Calculated properties

alpha-Al2O3, Cd_Al, charge 0, spin 1/2, about C1 symmetry, nucleus: Al with 6 O at 1.84 to 1.97 Å, 1.89 Å from the atom with the most spin
functional: HSE06
remark: the isotropic part lacks core polarization
a_iso(²⁷Al): -9.25 MHz
²⁷Al anisotropic hyperfine constant b (A∥ = a + 2b): 0.35 MHz

2H-AlN, Se_N, charge 0, spin 1/2, about Cs symmetry, nucleus: Al with 4 N at 1.88 to 1.92 Å, 3.27 Å from the atom with the most spin
functional: DD-PBE0 on HSE06 geometries
remark: the isotropic part lacks core polarization
a_iso(²⁷Al): 45.6 MHz
²⁷Al anisotropic hyperfine constant b (A∥ = a + 2b): 1.40 MHz